Computed values

| Formula | Symmetry | Case | expt. | Theory | Remark | Result |
|---|---|---|---|---|---|---|
| Pt₂Ni₆Fe | C2/m | - | - | r2SCAN | - | Vzz(Pt) -5.43 ×10²¹ V/m²; Pt-site field-gradient asymmetry parameter 0.27 |
| CoAuZn6 | P-1 | - | - | r2SCAN | - | volume 14.2 Å³/atom |
| defect chalcopyrite cobalt thiogallate | - | - | - | r2SCAN | - | √⟨u²⟩ per Cartesian component for Co at 298 K 0.094 Å; √⟨u²⟩ per Cartesian component for Ga at 298 K 0.094 Å; √⟨u²⟩ per Cartesian component for S at 298 K 0.094 Å |
| Cu₂SrO₂ | I4₁/amd | single point on the r2SCAN geometry | band gap = 3.2 eV (p-type) | G0W0 and the Wannier-Mott model, for the lowest exciton, which may be dark or indirect | with the binding by the Wannier–Mott model | calculated optical band gap energy 3.15 eV |
| Ir₃Rh₃Ni | P6₃/m | - | - | r2SCAN | - | avg. spin mag. moment per Ni (own + induced) 0.70 μ_B; avg. spin mag. moment per Rh (own + induced) 0.23 μ_B; avg. spin mag. moment per Ir (own + induced) 0.25 μ_B |
| film of Co₂Al₉ (101) [P2₁/c] on NdCuS₂ (001) [P2₁/c] | - | - | - | r²SCAN+rVV10 | - | interface dipole -0.16 eV |
| ilmenite-type MgSnO3 | R-3 | Gd on Mg's site, in the growth that favours it most | - | r²SCAN with HSE06 band edges | further charges may be stable | E_f(q = +1, EF = E_VBM) -2.16 eV; E_f(q = 0, EF = E_VBM) 2.31 eV |
| AuPd₄Sc | Cmmm | Mössbauer hyperfine parameters of 197Au | - | r2SCAN | - | electric quadrupole splitting at the gold nucleus -1.83 mm/s; Vzz(Au) -17.3 ×10²¹ V/m²; Au-site field-gradient asymmetry parameter 0.03 |
| Al₂SrGeO₆ | C2/c | Oᵢ | - | r²SCAN with HSE06 band edges | - | ZPL energy for electron capture by the -1 charge state 3.13 eV; reorganization energy for electron capture by the q = -1 defect 2.59 eV |
| EuSr₂SbBr₃ | P4/mmm | - | - | r²SCAN with spin–orbit coupling | - | local orbital moment on Eu for spin quantisation along the c axis 0.001 μ_B; orbital moment per Eu atom (M ∥ a) -0.017 μ_B |
| CaCoGa2 | Cmcm | - | - | r²SCAN with spin–orbit coupling | - | magnetocrystalline anisotropy K 0.36 MJ/m³; magnetocrystalline energy 0.16 meV per magnetic atom |
| Zr₃Eu₅S₁₂ | P-62m | - | - | r2SCAN | - | Vzz(Zr) 3.70 ×10²¹ V/m²; Zr-site field-gradient asymmetry parameter 0.86; absolute value of eQV_zz/h at the zirconium nucleus 15.8 MHz; highest ν_NQR(Zr) 4.27 MHz |
| Cu2ZrSeS2 | C2/m | - | - | r²SCAN with spin–orbit coupling | The undoped crystal's own electrons and holes change the coefficient by 10 μV/K or more up to 10¹⁸ per cm³ at 600 K and up to 10¹⁹ at 900 K, and the second set's often at heavier doping and lower temperature too. Those values hang on the gap, and on giving electrons and holes the same relaxation time. r2SCAN usually makes a gap too narrow. HSE06 gives these bands a gap of 1.23 eV | undoped σ/τ along the least conducting axis at 300 K 1.6e-06 ×10¹⁸ per Ω m s |
| Ca3Au2 | R-3 | 197Au Mössbauer spectrum | - | r2SCAN | - | electric quadrupole splitting at the gold nucleus -1.30 mm/s; Vzz(Au) -11.4 ×10²¹ V/m²; Au-site field-gradient asymmetry parameter 0.69 |
| Ir₆MnSc₅ | Immm | - | - | r2SCAN | - | Mn-site field-gradient asymmetry parameter 0.56 |
| monoclinic aluminium niobate | - | Al_Nb, under the most favorable growth conditions for the defect | - | r²SCAN with HSE06 band edges | - | defect formation energy at mid-gap 2.76 eV |
| Zn₃AuSc₄ | P4/mmm | - | - | r2SCAN | - | Vzz(Au) 0.99 ×10²¹ V/m²; Au-site field-gradient asymmetry parameter 0.00 |
| rubidium tetrafluoroferrate(III) (RbFeF₄) | Pbcm | - | - | r²SCAN with spin–orbit coupling | - | magnetocrystalline anisotropy K 0.039 MJ/m³; magnetocrystalline energy 0.023 meV per magnetic atom |
| EuSrAsBr | R3m | - | - | r²SCAN+U | - | Weiss temperature -2.2 K |
| Bi₂Au₃RbCs₂ | R-3m | Mössbauer hyperfine parameters of 197Au | - | r²SCAN+rVV10 | - | electric quadrupole splitting at the gold nucleus -4.25 mm/s; Vzz(Au) -39.7 ×10²¹ V/m²; Au-site field-gradient asymmetry parameter 0.25 |
| BiZn2SbO6 | R3 | - | - | r2SCAN | - | root-mean-square displacement of oxygen along the c axis at 298 K 0.114 Å; u_rms,⊥c(O, 298 K) 0.087 Å |
| RuSr₂H₆ | Fm-3m | calculated at 300 K | - | r2SCAN | - | lattice thermal conductivity (kL) 12 W m-1 K-1; κL (isotopically pure) 13 W m-1 K-1; lattice thermal conductivity at a grain size of 100 nm 8.1 W m-1 K-1; thermal diffusivity of the lattice 7.4 mm²/s |
| Nb₂Ba₄TeO₁₂ | R3m | Fe_Nb, crystallographic site 3a located at 0, 0, 0.29 | - | r²SCAN with HSE06 band edges | - | crossing-point barrier for nonradiative multiphonon hole capture by the center in charge state -4 1.22 eV; PL peak position for radiative hole capture by the -4 charge state 1.95 eV |
| I-42d CuAlSe2(110) on R3c BiAlO3(11-20) | - | - | - | r²SCAN+rVV10 with HSE06 band edges | - | barrier height for electrons going from BiAlO₃ to CuAlSe₂ 1.29 eV |